dissociative attachment process e + CuHF → H⁻ + CuF in the gas phase by B2GP-PLYP-D3(BJ)//ωB97X-D3(BJ) (remark: not checked against measurements) -> thermochemical threshold E_th(0 K) 0.79 eV